Formula & Symmetry & System & Theory & Work function Φ [eV] \\
\hline
PtCuZn$_{2}$(110) slab & Fm$\bar{3}$m & - & r2SCAN+rVV10 & 4.84 \\
ZrAgZn(10$\bar{1}$0) slab & P6$_{3}$/mmc & - & r2SCAN & 4.82 \\
HfPt5Al & P4/mmm & (112) surface & r2SCAN & 5.11 \\
Hf$_{2}$NbC$_{2}$(131) slab & C2/c & - & r2SCAN & 3.75 \\
La$_{2}$ScTiGe$_{2}$(001) slab & Immm & - & r2SCAN & 2.32 \\
Sc$_{3}$Ni$_{5}$B$_{2}$(111) slab & P4/mbm & - & r2SCAN & 3.65 \\
LaReB4 & Pbam & (211) surface & r2SCAN+rVV10 & 3.68 \\
HoNiGe$_{3}$(111) slab & Cmmm & no spin & r2SCAN & 4.04 \\
ScRhTe(10$\bar{1}$0) slab & P6$_{3}$mc & - & r2SCAN & 3.98 \\
Li$_{3}$Ti$_{3}$Ta$_{5}$Ir$_{8}$Si$_{8}$(11$\bar{2}$0) slab & R3m & - & r2SCAN & 3.99 \\
Mn2Co3Ni & Cmmm & (021) surface & r2SCAN & 3.94 \\
Sc$_{3}$As$_{2}$S(103) slab & Immm & - & r2SCAN & 3.44 \\
NiPt$_{3}$Sn$_{4}$(10$\bar{1}$3) slab & P$\bar{3}$m1 & no spin & PBEsol & 4.62 \\
RhZr$_{2}$N$_{2}$Se$_{2}$(10$\bar{1}$4) slab & R$\bar{3}$m & - & r2SCAN & 4.92 \\
Pt2Nb4N3 & P63/mmc & (0001) surface & r2SCAN & 4.27 \\
Zr$_{6}$Ru$_{6}$OsAl(07$\bar{7}$2) slab & R$\bar{3}$ & - & r2SCAN & 3.59 \\